Within PBEsol, the (11-20) surface of Mg2HgZnS4 [P3m1] (9.9 Å film) is found to have a valence band maximum below the vacuum level of 5.87 eV.
Within HSE06, SbVO4 [P21/c] (remark: not the ground state) is found to have a net magnetic moment μ of 0.33 Bohr magnetons per atom.
The (100) surface of CuMoO4-III [P-1] (9.3 Å film) was studied in r2SCAN (remark: not the ground state), where its net magnetic moment μ equals 0.17 Bohr magnetons per atom.
A neutral Ba-site vacancy (V_Ba) (next to 4 Ga and 8 Pt) in GaPt₃Ba₂ [Pmm2] (24-atom supercell, elemental reference states) was studied in HSE06 (remark: doubtful: it includes the strain energy of another functional's geometry), where its E_f equals 3.60 eV.
Within HISS, Mg substituting for Al (3-fold site) in BaSr4InAl5 [P-6m2] (1 in 20) is found to have a mean density of states in a window of roughly ±0.4 eV centred on E_F of 0.477 states/eV per atom.
AlPdTi(101̄0) surface [P6₃/mmc] (t_film = 15.4 Å) was studied in HSE06, where its mean density of states in a window of roughly ±0.2 eV centred on E_F equals 0.596 states/eV per atom.
Within r2SCAN, a neutral Bi-on-Rh antisite in RhAu2Bi4 [C2/m] (28-atom cell, from the pure elements) is found to have an E_f of 1.86 eV.
Within r2SCAN+D4, Ga₂Al₃NP₄ [P1] (remark: doubtful: it includes the strain energy of another functional's geometry) is found to have a formation energy from the elements of -0.72 eV/atom.